First-principles data

(010)-oriented MnNaRb₂O₄ surface [P2₁/m, #11], 14.9 Å thick; r²SCAN; electron affinity 2.47 eV
W2S3Te [P3m1], neutral S-on-Te antisite (site 2 of 2), 36-atom cell, from the pure elements; PET-MAD-S 1.6+D3(BJ) (machine-learned potential); formation energy -1.90 eV
Ti2IrPtCu2Al2 [P-4m2]; vdW-DF3-opt2; density of states within about 0.4 eV of the Fermi level 0.539 states/eV per atom
HgCd₃S₄ [P4̄3m, #215], Ga_{Hg} center, 1/4 substitution; HSE (remark: doubtful: it includes the strain energy of another functional's geometry); substitution energy -0.15 eV
SnFrAs [P6₃mc, #186]; PET-MAD-S 1.6+D3(BJ) (machine-learned potential); bulk modulus 29 GPa
(001)-oriented Sn₂AuLi₂ surface [I4₁/amd, #141], 4.9 Å thick; BEEF-vdW (remark: doubtful: it includes the strain energy of another functional's geometry); surface energy 0.82 J/m²
Ta8Ag [I4/mmm]; PET-OMAD-S (machine-learned potential) (remark: without LO-TO splitting); highest zone-center phonon frequency 162 cm⁻¹
tantalum disulphide (TaS₂) [R3̄m, #166], Pt_{Ta} center, doped with 12.5% platinum; rVV10; density of states within about 0.4 eV of the Fermi level 0.504 states/eV per atom
ZrAg2 [I4/mmm], (100) surface, 8.8 Å film; HSEsol (remark: doubtful: it includes the strain energy of another functional's geometry); surface energy 1.80 J/m²
Sn₃PtBa [Fmm2, #42]; rev-vdW-DF2; density of states within about 0.4 eV of the Fermi level 0.376 states/eV per atom
Ti₂WNbC₄ [C2/m, #12]; r²SCAN; density of states within about 0.4 eV of the Fermi level 0.331 states/eV per atom
Sn₂In₃AgS₈ [R3m, #160]; DFT-LDA; density of states within about 0.4 eV of the Fermi level 0.109 states/eV per atom
(100)-oriented Rh₂TaMg surface [I4/mmm, #139], 6.3 Å thick; r²SCAN; density of states within about 0.2 eV of the Fermi level 0.875 states/eV per atom
MgLa2Zn4Si3 [C222]; GGA-PBEsol; density of states within about 0.4 eV of the Fermi level 0.332 states/eV per atom
ZnPtBa [P6₃/mmc, #194], neutral V_{Pt} center, 36-atom simulation cell, with respect to the elemental phases; PET-OMAD-S (machine-learned potential); formation energy 1.74 eV
(112̄0)-oriented Cu₂Ni₃Ru₂ surface [R3̄m, #166], 3.9 Å thick; GGA-PBEsol; work function 4.44 eV